DFT results

| crystal | space group | case | functional | remark | result |
|---|---|---|---|---|---|
| ZnGePAs | R3m | at 4 GPa | optB86b-vdW | - | electronic density of states near the Fermi level (within about 0.2 eV) 0.070 states/eV per atom |
| YNiP2 | I-4m2 | - | r²SCAN | - | electronic density of states near the Fermi level (within about 0.2 eV) 0.307 states/eV per atom; average Fermi velocity 6.245 10⁵ m/s |
| tetragonal ZnCuHf4 | P4/mmm | - | r²SCAN | - | electronic density of states near the Fermi level (within about 0.2 eV) 0.591 states/eV per atom |
| orthorhombic CaGe | Cmcm | (001) in-plane biaxial strain of +3% | WC | - | electronic density of states near the Fermi level (within about 0.2 eV) 0.462 states/eV per atom |
| cubic AlLa3O | Pm-3m | shear strain of +3.38% between the [110] and [001] directions | r²SCAN | - | electronic density of states near the Fermi level (within about 0.2 eV) 0.565 states/eV per atom; free-carrier plasma energy averaged over all directions 3.881 eV; direction-averaged ρλ 18.21 10⁻¹⁶ Ω m²; strain energy per atom 3.357 meV/atom; σ_shear 1.242 GPa |
| tetragonal NbZr2 | I4/mmm | - | WC | - | electronic density of states near the Fermi level (within about 0.2 eV) 1.651 states/eV per atom; average Fermi velocity 3.491 10⁵ m/s |
| Cu3Sn | I4/mmm | - | HSE12 | - | electronic density of states near the Fermi level (within about 0.2 eV) 0.168 states/eV per atom |
| W2VB4 | Immm | - | optB88-vdW | - | electronic density of states near the Fermi level (within about 0.2 eV) 0.398 states/eV per atom |
| tetragonal AuAg2 | I4/mmm | (001) in-plane biaxial strain of +3% | HSE06 | - | electronic density of states near the Fermi level (within about 0.2 eV) 0.240 states/eV per atom; average Fermi velocity 12.54 10⁵ m/s; mean in-plane stress σ_∥ (positive = tensile) 2.709 GPa |
| tetragonal AgEuSeF | P4/nmm | uniaxial strain ∥ [110]: +3%, transverse dimensions constant | PBEsol | - | electronic density of states near the Fermi level (within about 0.2 eV) 2.710 states/eV per atom; spin polarization near E_F 98.78 %; max. atomic spin moment m_s 6.727 μ_B; strain energy per atom 5.483 meV/atom; tension-positive uniaxial stress 2.906 GPa |
| tetragonal Au2Nb | I4/mmm | - | BEEF-vdW | - | electronic density of states near the Fermi level (within about 0.2 eV) 0.801 states/eV per atom; average Fermi velocity 3.295 10⁵ m/s |
| tetragonal Pt2MnMgSr | I-4m2 | - | PBEsol | not the ground state | electronic density of states near the Fermi level (within about 0.2 eV) 0.384 states/eV per atom; spin polarization near E_F -30.69 %; G_Hill 33.38 GPa; E_VRH 88.77 GPa; elastic constant C11 113.3 GPa; elastic constant C12 59.48 GPa |
| trigonal Y2LaNO2 | P-3m1 | same cell size and shape as LaSc2NO2 | BEEF-vdW | - | electronic density of states near the Fermi level (within about 0.2 eV) 0.246 states/eV per atom |
| hexagonal HfTa2B6 | P6/mmm | same cell size and shape as Ta2NbB6 | SCAN | - | electronic density of states near the Fermi level (within about 0.2 eV) 0.237 states/eV per atom |
| cubic RuZrSe | F-43m | same cell size and shape as ZrRuTe | WC | - | electronic density of states near the Fermi level (within about 0.2 eV) 0.298 states/eV per atom; average Fermi velocity 2.510 10⁵ m/s |
| PdTe2 | P-3m1 | -0.75% uniaxial strain along [0001] | HSE06 | - | electronic density of states near the Fermi level (within about 0.2 eV) 0.384 states/eV per atom; average Fermi velocity 7.090 10⁵ m/s; strain energy per atom 0.196 meV/atom; tension-positive uniaxial stress -0.435 GPa |